reactant complex of the gas-phase reaction Al(CH3CH(CH3)O)(CH3)2 + SiH(OSiH3)3 → Al(Si(OSiH3)3)(CH3CH(CH3)O)(CH3) + CH4, singlet; second reactant: a molecular model of a hydride; surface modeled: silica; PW6B95-D3(BJ)//ωB97X-D3(BJ) (remark: not checked against measurements); enthalpy relative to the separated reactants at 298 K: -100.3 kJ/mol
the reactant complex of the gas-phase ligand exchange Rh(C2H4)2(acac) + BH3 → RhH(C2H4)2 + BH2OC(CH3)(CHC(CH3)(O)), singlet; acac: acetylacetonate; ωB97M-V//ωB97X-D3(BJ) (remark: not checked against measurements); enthalpy relative to the separated reactants at 298 K: -72.0 kJ/mol